β-silicon nitride (space group #176), titanium substituting for silicon neighboring carbon substituting for silicon, charge -2, atom: C with 3 N at 1.41 to 1.53 Å and 1 Ti at 2.19 Å, part of the defect by r²SCAN ΔSCF (remark: such values missed their lab check; the ground state's spin is unsure) -> C 1s core-level shift with respect to C_Si in the 0 charge state -4.09 eV, initial-state C 1s binding-energy shift with respect to the C_Si defect with charge 0 -3.72 eV, final-state contribution to the C 1s core-level shift relative to C on the Si site in charge state 0 -0.37 eV
4H-SiC (space group P63mc), F on C's site next to Mg on Si's site, 4H polytype, charge -1, on the C site with 4 Si at 1.89 Å and the Si site with 4 C at 1.89 to 1.90 Å, atom: C with 3 Si at 1.81 to 1.82 Å and 1 Mg at 2.06 Å, 2.1 Å from the defect by HSE06 ΔSCF on r²SCAN geometries (remark: such values missed their lab check) -> C 1s binding energy shift with respect to the corresponding site in the pristine bulk -1.65 eV, C 1s core-level binding energy shift relative to the average over C sites in the perfect crystal -1.62 eV
bare m-ZrO$_{2}$($\bar{1}$11) surface, C atom (in C6H18HfN3; bonded to 3 H and N; one of 6 alike) of the adsorbed product of the step Hf(NMe2)4 → Hf(NMe2)3* + NMe2*, coverage 0.75 per nm² by r²SCAN ΔSCF on r²SCAN+rVV10 geometries (remark: not checked against measurements; the product may have lower forms) -> carbon 1s core-electron binding-energy shift relative to C bonded to 3 H and N in gaseous Hf(NMe2)4, averaged over 8 such atoms -0.13 eV, C 1s ΔE$_{i}$, initial-state part, relative to C bonded to 3 H and N in gaseous Hf(NMe2)4, averaged over 8 such atoms 0.78 eV, final-state effect on the carbon 1s binding-energy shift relative to carbon bonded to 3 H and N in gas-phase Hf(NMe2)4, averaged over 8 such sites -0.91 eV
amorphous SiO2 with 4.1 F per nm², C atom (bonded to H, 2 C and Hf; one of 8 alike) of intact adsorbed Hf(MeCp)2Me(OMe), coverage 0.69 per nm² by r²SCAN ΔSCF on r²SCAN+rVV10 geometries (remark: not checked against measurements; one small patch, and a learned potential made the glass; the surface is metastable, as it has a lower form; partly dissociated, with a bond stretched by over 18%) -> core-level C 1s binding-energy shift (relative to C bonded to H, 2 C and Hf in gaseous Hf(MeCp)2Me(OMe), a mean over 8 such atoms) 0.59 eV, initial-state part of the C 1s shift (relative to C bonded to H, 2 C and Hf in gaseous Hf(MeCp)2Me(OMe), a mean over 8 such atoms) 1.11 eV, final-state (screening) part of the C 1s shift (relative to C bonded to H, 2 C and Hf in gaseous Hf(MeCp)2Me(OMe), a mean over 8 such atoms) -0.52 eV
pristine Mo(110), C atom (bonded to H and 2 C, and to Mo of the surface; C-C 1.45 Å, C-surface Mo 2.20 Å; one of 3 alike) of intact adsorbed aniline, coverage 0.89 per nm² by r²SCAN ΔSCF on r²SCAN+rVV10 geometries (remark: not checked against measurements) -> core-level C 1s binding-energy shift (relative to C bonded to H and 2 C in gaseous aniline, a mean over 3 such atoms, after adding the adsorbate-free surface's work function) -0.88 eV, initial-state part of the C 1s shift (relative to C bonded to H and 2 C in gaseous aniline, a mean over 3 such atoms, after adding the adsorbate-free surface's work function) 1.80 eV, final-state (screening) part of the C 1s shift (relative to C bonded to H and 2 C in gaseous aniline, a mean over 3 such atoms, after adding the adsorbate-free surface's work function) -2.68 eV
bare (10$\bar{1}$0) face of AlN, C atom (in C2H5; bonded to 3 H and C) of the adsorbed product of the step ZnEt2 → ZnEt* + Et*, coverage 1.08 per nm² by HSE06 ΔSCF on r²SCAN+rVV10 geometries (remark: not checked against measurements; the product may have lower forms) -> shift in C 1s core-electron binding energy from that of C bonded to 3 H and C in gas-phase ZnEt2 -0.84 eV
bare Pt(111), C atom (in C2H5; bonded to 2 H and C, and to Pt of the surface; one of 2 alike) of the adsorbed product of the step ZnEt* → Zn* + Et* (earlier: ZnEt2 dissociates at its bond to Et), coverage 0.94 per nm² by r²SCAN ΔSCF on r²SCAN+rVV10 geometries (remark: not checked against measurements; the program warned about the relaxation's electronic state; the product may have lower forms) -> ΔBE (C 1s, adsorbate-free surface WF added) vs. C bonded to 3 H and C in DEZn gas -1.36 eV, initial-state part of the C 1s shift (relative to C bonded to 3 H and C in gaseous ZnEt2, after adding the adsorbate-free surface's work function) 2.02 eV, final-state (screening) part of the C 1s shift (relative to C bonded to 3 H and C in gaseous ZnEt2, after adding the adsorbate-free surface's work function) -3.38 eV
SiO2 on the polar faces of 4H-SiC, C atom (bonded to 4 Si at 1.90 to 2.03 Å; 1.2 Å from the defect's centre; 0.5 Å into the 4H-SiC from the interface at the C face (000-1) of 4H-SiC) at an O vacancy (charge 0; 0.7 Å into the amorphous SiO2 from the interface at the C face (000-1) of 4H-SiC) in a stack by r²SCAN ΔSCF on HSE06 geometries (remark: atoms' shifts narrowly missed their lab check; one small model of the interface) -> ΔE$_{B}$(C 1s) relative to the same atom in the defect-free system -1.13 eV